Computed values

Q: What does DFT (r2SCAN) give for interstitial K at a vacancy Frank partial dislocation in Si [Fd-3m] (Burgers vector 1/3⟨111⟩, line along ⟨110⟩, fault plane (111), core structure: 5/7 ring, with every atom fourfold, one defect per 15.4 Å of line)?
A: The nearest-neighbour distance of K in the bulk, charge state +1 is 2.59 angstrom and the net charge on the potassium atom from Löwdin population analysis, for the bulk defect with total charge +1 is 0.85 e.